(112) Pd<sub>5</sub>AuGe surface [P4/mmm, no. 123], 2 Pd termination above PdAuGe
functional: r²SCAN
work function Φ: 5.05 eV

TiCr<sub>2</sub>AlC<sub>2</sub> (chromium titanium aluminum carbide) [P6<sub>3</sub>/mmc, no. 194], (10-10) slab, 0.5 Al (out of TiAl) termination above Cr (out of CrC), C (out of CrC), TiAl<sub>0.5</sub> (out of TiAl) and CrC
functional: r²SCAN
work function Φ: 4.27 eV

Ba2PtZn3 [Fmmm], (001) surface, ending in 2 Ba over 2 Zn
functional: r²SCAN
work function Φ: 2.19 eV

(100) filled β-Mn-type Mo<sub>3</sub>Pd<sub>2</sub>N surface, half a layer of MoN termination above Pd
functional: r²SCAN
work function Φ: 4.33 eV

(0001) MoNiP<sub>2</sub> surface [P6<sub>3</sub>/mmc, no. 194], P termination above Mo
functional: r²SCAN
work function Φ: 5.63 eV

Rh (rhodium) [P6<sub>3</sub>/mmc, no. 194], (10-10) slab, Rh termination above 2 Rh
functional: r²SCAN
work function Φ: 5.04 eV
measured: Rh (Fm-3m): work function = 4.98 eV (thermionic emission)

(100) Zr<sub>2</sub>TiInN surface [P4/mmm, no. 123], ZrTiN termination above ZrIn
functional: r²SCAN
work function Φ: 3.55 eV

(0001) TaNbC surface [P3m1, no. 156], Ta termination above C
functional: r²SCAN
work function Φ: 4.94 eV

(010) La<sub>2</sub>Ni<sub>2</sub>In surface [Pbam, no. 55], La termination above Ni
functional: r²SCAN
work function Φ: 2.52 eV

Mg2Ga [P-62c], (10-11) surface, ending in Mg over Ga
functional: r²SCAN
work function Φ: 3.82 eV

GdMg2 [Fd-3m], (111) surface, ending in Gd over Mg
functional: r²SCAN
work function Φ: 3.23 eV

CeCr2Al20 [Fd-3m], (111) surface, ending in Ce over 3 Al
functional: r²SCAN
work function Φ: 3.67 eV